DFT results

YPd$_4$Cu$_2$Si (space group R$\bar{3}$m, #166), biaxially strained by -1.5% in the (0001) plane by GGA-PBEsol -> density of states within about 0.2 eV of the Fermi level 0.461 states/eV per atom, energy relative to the unstrained cell 4.986 meV/atom, mean in-plane stress, positive in tension -3.642 GPa